When the (010) surface of SrYAuSe3 (P21/m) (10.2 Å film) is calculated with DFT (r2SCAN), the IP is 5.47 eV.

We ran HISS on the (100) surface of Hg2ZnS3 (Cmc21) (18.1 Å film) and found that its IP is 6.63 eV.

We ran HSEsol on the (001) surface plane of RbInPo (Cmcm, no. 63) (film thickness 8.3 Å) (remark: doubtful: this k-mesh is coarse for a metal) and found that its IP is 3.78 eV.

We ran DFT (PBEsol) on the (110) surface of SnSiGe2 (Imm2) (11.8 Å film, hydrogen-capped) and found that its IP is 4.46 eV.

When the (010) surface plane of Pb3S2Se (P2_1/m, no. 11) (film thickness 4.2 Å) is calculated with TASK, the IP is 4.88 eV.

When the (100) surface plane of Ra2TeF2 (I4/mmm, no. 139) (film thickness 4.4 Å) is calculated with r²SCAN+D3(BJ)-ATM, the IP is 3.41 eV.

We ran DFT (PBEsol) on the (11-20) surface of RbMgCrBr6 (P312) (10.0 Å film) and found that its IP is 6.17 eV.

We ran DFT (PBEsol) on the (110) surface plane of chalcopyrite BeGeN2 (film thickness 7.4 Å) and found that its IP is 5.92 eV.